First-principles data

Task: estimate the r2SCAN+rVV10 result for Cs2NaBi (space group P63/mmc).
Answer: electron band mass 0.16 m₀

Q: What does r2SCAN+rVV10 give for monoclinic Bi2YCs3S6 (space group C2/m)?
A: The electron band mass is 0.59 m₀.